{"compound": "Ca2Co3O8", "space_group": "P-1", "method": "r²SCAN+U shifted to the HSE06 gap", "refractive index at long wavelengths": 2.45, "electronic permittivity": 6.02, "refractive index at 589 nm": 2.68, "birefringence at long wavelengths": 0.330, "birefringence at 589 nm": 0.448, "onset of direct absorption at 1 per μm [eV]": 2.74}
{"compound": "ZnWN2", "space_group": "P63/mmc", "method": "r²SCAN shifted to the HSE06 gap", "refractive index at long wavelengths": 3.29, "electronic permittivity": 10.8, "refractive index at 589 nm": 3.64, "birefringence at long wavelengths": 0.539, "birefringence at 589 nm": 0.796, "onset of direct absorption at 1 per μm [eV]": 2.38}